Simulation summary

Compound	Symmetry	System	Theory	Result
VMgI4	#10	sheet, 1L nanosheet	HSE06+D3	energy of cleavage 0.14 J/m²
MnLiNaI4	#82	-	TASK	net spin moment 0.71 μB/atom